* C14 Mo2Co3Si, double counting: fixed, kelvin: 600: PBEsol+DMFT at 600 K with a fixed double counting smaller of the magnetic-ion shares of the valence and conduction band edge states in DMFT, taken as 0 when no gap exists or a wide band sets it 0.0 %
* As1 Cu1 F7 [Imma], u: 1.0, j: 0.1, double counting: following, kelvin: 600: PBEsol+DMFT at 600 K with U = 1 eV, J = 0.1 eV and no U on the anions smaller of the magnetic-ion shares of the valence and conduction band edge states in DMFT, taken as 0 when no gap exists or a wide band sets it 0.0 %